Simulation summary

scandium-doped Hf0.5Zr0.5O2, antipolar orthorhombic phase (Pbca), 6.25% of cation sites doped, 1.56% of oxygen sites vacant as compensation, ε_xx = ε_yy = +1% referred to the polar phase's (001) plane, this phase's own lowest-energy orientation, one SQS realization, Hf15Zr15Sc2O63 | r2SCAN+rVV10 (remark: not checked against measurements) | energy difference from the polar Pca2_1 film, E − E_film(Pca2_1): -17.7 meV per formula unit
monoclinic (P21/c) ZrO2 with Ce on 6.25% of the cation sites, clamped to the polar phase's (001) plane at -3% biaxial strain, in its own lowest orientation, one quasi-random Zr30Ce2O64 cell | PBEsol (remark: not checked against measurements; the monoclinic phase is strongly distorted) | energy difference from the polar Pca2_1 film, E − E_film(Pca2_1): -25.0 meV per formula unit
monoclinic P21/c HfO2 doped with 6.25% Si on the cation sites, ε_xx = ε_yy = 0% referred to the polar phase's (001) plane, this phase's own lowest-energy orientation, one SQS realization, Hf30Si2O64 | HSE06 on r2SCAN+rVV10 geometries (remark: not checked against measurements) | energy difference from the polar Pca2_1 film, E − E_film(Pca2_1): -37.3 meV per formula unit
polar orthorhombic (Pca21) ZrO2 with Ca on 3.12% of the cation sites and compensating vacancies on 1.56% of the O sites, ε_xx = ε_yy = +3% referred to the polar phase's (111) plane, this phase's own lowest-energy orientation, one SQS realization, Zr31CaO63 | HSE06 on r2SCAN+rVV10 geometries (remark: not checked against measurements) | energy difference from the polar Pca2_1 film, E − E_film(Pca2_1): 0.0 meV per formula unit
monoclinic P21/c Hf0.5Zr0.5O2 doped with 6.25% Ge on the cation sites, ε_xx = ε_yy = +1% referred to the polar phase's (001) plane, this phase's own lowest-energy orientation, one SQS realization, Hf15Zr15Ge2O64 | PBEsol (remark: not checked against measurements) | energy difference from the polar Pca2_1 film, E − E_film(Pca2_1): -51.2 meV per formula unit
monoclinic (P21/c) Hf0.5Zr0.5O2 with Mg on 3.12% of the cation sites and compensating vacancies on 1.56% of the O sites, clamped to the polar phase's (111) plane at +1% biaxial strain, in its own lowest orientation, one quasi-random Zr16Hf15MgO63 cell | r2SCAN+rVV10 (remark: not checked against measurements) | energy difference from the polar Pca2_1 film, E − E_film(Pca2_1): 24.6 meV per formula unit
strontium-doped ZrO2, antipolar orthorhombic phase (Pbca), 3.12% of cation sites doped, 1.56% of oxygen sites vacant as compensation, ε_xx = ε_yy = +2% referred to the polar phase's (001) plane, this phase's own lowest-energy orientation, one SQS realization, Zr31SrO63 | PBEsol (remark: not checked against measurements) | energy difference from the polar Pca2_1 film, E − E_film(Pca2_1): -21.8 meV per formula unit
tetragonal (P42/nmc) Hf0.5Zr0.5O2 with Y on 6.25% of the cation sites and compensating vacancies on 1.56% of the O sites, clamped to the polar phase's (111) plane at +1% biaxial strain, in its own lowest orientation, one quasi-random Hf15Zr15Y2O63 cell | PBEsol (remark: the same calculation in r2SCAN+rVV10 missed its lab check; the tetragonal cell is distorted, and is tetragonal only on average) | energy difference from the polar Pca2_1 film, E − E_film(Pca2_1): 14.1 meV per formula unit
monoclinic HfO2 (P21/c), lattice-matched to the polar phase's (101) plane under 0% biaxial strain, in its own preferred orientation by energy | r2SCAN+rVV10 (remark: not checked against measurements; the monoclinic phase is strongly distorted) | energy difference from the polar Pca2_1 film, E − E_film(Pca2_1): 71.5 meV per formula unit
tetragonal (P42/nmc) ZrO2 with Mg on 3.12% of the cation sites and compensating vacancies on 1.56% of the O sites, clamped to the polar phase's (111) plane at -2% biaxial strain, in its own lowest orientation, one quasi-random Zr31MgO63 cell | r2SCAN+rVV10 (remark: this method missed its lab check) | energy difference from the polar Pca2_1 film, E − E_film(Pca2_1): -3.8 meV per formula unit
gadolinium-doped ZrO2, antipolar orthorhombic phase (Pbca), 6.25% of cation sites doped, 1.56% of oxygen sites vacant as compensation, ε_xx = ε_yy = +1% referred to the polar phase's (001) plane, this phase's own lowest-energy orientation, one SQS realization, Zr30Gd2O63 | r2SCAN (remark: not checked against measurements) | energy difference from the polar Pca2_1 film, E − E_film(Pca2_1): -6.7 meV per formula unit
barium-doped ZrO2, antipolar orthorhombic phase (Pbca), 3.12% of cation sites doped, 1.56% of oxygen sites vacant as compensation, ε_xx = ε_yy = 0% referred to the polar phase's (111) plane, this phase's own lowest-energy orientation, one SQS realization, Zr31BaO63 | r2SCAN+rVV10 (remark: not checked against measurements) | energy difference from the polar Pca2_1 film, E − E_film(Pca2_1): -13.2 meV per formula unit
Ba-doped tetragonal (P42/nmc) HfO2 with Ba on 3.12% of cation sites and compensating vacancies on 1.56% of O sites, ε_xx = ε_yy = -1% referred to the polar phase's (001) plane, this phase's own lowest-energy orientation, one SQS realization, Hf31BaO63 | r2SCAN+rVV10 (remark: this method missed its lab check; the tetragonal cell is distorted, and is tetragonal only on average) | energy difference from the polar Pca2_1 film, E − E_film(Pca2_1): 70.5 meV per formula unit
antipolar orthorhombic (Pbca) Hf0.5Zr0.5O2 with Al on 6.25% of the cation sites and compensating vacancies on 1.56% of the O sites, clamped to the polar phase's (111) plane at 0% biaxial strain, in its own lowest orientation, one quasi-random Hf15Zr15Al2O63 cell | PBEsol (remark: not checked against measurements) | energy difference from the polar Pca2_1 film, E − E_film(Pca2_1): -0.5 meV per formula unit
monoclinic (P21/c) HfO2 with Sr on 3.12% of the cation sites and compensating vacancies on 1.56% of the O sites, clamped to the polar phase's (001) plane at -3% biaxial strain, in its own lowest orientation, one quasi-random Hf31SrO63 cell | HSE06 on r2SCAN+rVV10 geometries (remark: not checked against measurements) | energy difference from the polar Pca2_1 film, E − E_film(Pca2_1): -42.4 meV per formula unit
antipolar o-Hf0.5Zr0.5O2 (Pbca), ε_xx = ε_yy = -2% referred to the polar phase's (001) plane, this phase's own lowest-energy orientation, one SQS realization, Hf16Zr16O64 | PBEsol (remark: not checked against measurements) | energy difference from the polar Pca2_1 film, E − E_film(Pca2_1): -42.7 meV per formula unit